DFT results

HgBeS₂ in I4̄2d, temperature: 300, carriers: holes, doping: 19
functional: r²SCAN
p-type power factor anisotropy at 300 K (AMSET, best-axis peak over worst-axis value at the same doping): 1.2
peak p-type ZT at 300 K with an assumed lattice thermal conductivity: 0.28
hole deformation potential: 1.2 eV
AMSET input high-frequency relative permittivity: 6.7
εs (AMSET input): 14.9